Simulation summary

## Al2 W1 Zn1 (I4/mmm)
DFT-r2SCAN results
minimum Al–Al interatomic distance: 2.66 Å
shortest W–Zn distance: 2.66 Å

## Hf2 N6 Nb1 Zr3 (C2/m)
DFT-r2SCAN results
shortest Hf–N distance: 2.22 Å
shortest Zr–N distance: 2.24 Å
shortest Nb–N distance: 2.28 Å

## Br7 S1 Sc3 (P3m1)
r2SCAN+rVV10 results
shortest Sc–S distance: 2.48 Å
shortest Sc–Br distance: 2.65 Å

## S2 Sr1 Te1 (C2/c)
r2SCAN+rVV10 results
shortest Te–S distance: 2.43 Å
shortest Sr–S distance: 2.96 Å

## Ti2CrPtN (P4/mmm)
DFT-r2SCAN results
shortest Cr–N distance: 1.96 Å
shortest Ti–N distance: 2.04 Å
shortest Ti–Pt distance: 2.83 Å

## Ce1 Po2 (P4/nmm)
r2SCAN+rVV10 results
minimum Po–Po interatomic distance: 3.29 Å
shortest Ce–Po distance: 3.37 Å

## C1 Lu1 Na2 O7 P1 (P21/m)
DFT-r2SCAN results
shortest C–O distance: 1.25 Å
shortest P–O distance: 1.53 Å
shortest Lu–O distance: 2.19 Å
shortest Na–O distance: 2.24 Å

## B7 La2 Re3 (Pcca)
DFT-r2SCAN results
minimum B–B interatomic distance: 1.68 Å
shortest Re–B distance: 2.10 Å
shortest La–B distance: 2.77 Å

## Al3 Ni1 Ti12 (P4/mmm)
DFT-r2SCAN results
shortest Ti–Ni distance: 2.77 Å
minimum Ti–Ti interatomic distance: 2.77 Å
shortest Ti–Al distance: 2.84 Å

## C13H14F2N6O2 (P-1)
r2SCAN+rVV10 results
shortest H–O distance: 0.99 Å
shortest C–H distance: 1.08 Å
shortest C–N distance: 1.32 Å
shortest C–F distance: 1.34 Å
minimum C–C interatomic distance: 1.38 Å
shortest C–O distance: 1.40 Å

## K3Ba2OsO6 (C2/m)
DFT-r2SCAN results
shortest Os–O distance: 2.02 Å
shortest K–O distance: 2.62 Å
shortest Ba–O distance: 2.64 Å

## C24H16N8O12 (P-1)
r2SCAN+rVV10 results
shortest C–H distance: 1.08 Å
shortest H–O distance: 1.11 Å
shortest O–N distance: 1.22 Å
shortest C–O distance: 1.23 Å
minimum N–N interatomic distance: 1.25 Å
shortest C–N distance: 1.34 Å